{"compound": "Co(cyclo[CCHCHCHCH])Cp adsorbed on Co/Si-terminated CoSi(100)", "method": "rev-vdW-DF2", "shortest Co-Si distance (adsorbate Co, surface Si) [angstrom]": 2.27, "nearest-neighbour distance from adsorbate Co to surface Co [angstrom]": 2.52, "shortest C-Co distance (adsorbate C, surface Co) [angstrom]": 2.04, "shortest C-Si distance (adsorbate C, surface Si) [angstrom]": 1.88, "max. Co-C bond length (adsorbate) [angstrom]": 2.14, "r_max(C–C), adsorbate-internal bonds [angstrom]": 1.56}
{"compound": "Co(tmeda) adsorbed on Si-terminated CoSi2(111) precovered with 2.7 Co per nm²", "system": "1.12 nm² cell, tmeda: tetramethylethylenediamine", "method": "rev-vdW-DF2", "shortest Co-Si distance (adsorbate Co, surface Si) [angstrom]": 2.25, "nearest-neighbour distance from adsorbate Co to surface Co [angstrom]": 2.56, "shortest N-Co distance (adsorbate N, surface Co) [angstrom]": 2.10, "adsorbate Co–N bond length [angstrom]": 2.10, "max. C-N bond length (adsorbate) [angstrom]": 1.50, "C–C bond distance in the adsorbate [angstrom]": 1.53}